DFT results

* WIr2Ga (P4/mmm), (110) surface, 8.0 Å film: LDA calculated band gap 0.00 eV
* TiTaAl4 (Cmcm), (010) surface, 18.2 Å film: WC work function 3.95 eV
* AgAl (P4/mmm), (110) surface, 10.1 Å thick: r2SCAN+SOC (remark: doubtful) density of states within about 0.2 eV of the Fermi level 0.361 states/eV per atom
* Ru$_{2}$RhNi$_{2}$Al$_{5}$ (P4mm): PBEsol volume 12.6 Å³/atom
* CsCO$_{3}$ (R-3c), (11-20) surface, 5.9 Å thick: r2SCAN mean distance to the nearest neighbour 1.611 Å, distance between the film's outermost nuclei 4.199 Å, shortest distance between two atoms 1.261 Å
* YMnSiN (P4/nmm): PBEsol bulk modulus 163 GPa
* NbMo$_{3}$SSe$_{7}$ (P3m1), neutral Mo vacancy (V$_{\mathrm{Mo}}$) (site 2 of 3), 36-site supercell, all Δμ = 0 relative to the elemental phases: r2SCAN+rVV10 defect formation energy 5.73 eV
* rock-salt tin monoselenide, As at the Se position (As$_{\mathrm{Se}}$), on 1 of 16 sublattice sites: TM calculated gap between filled and empty levels 0.000 eV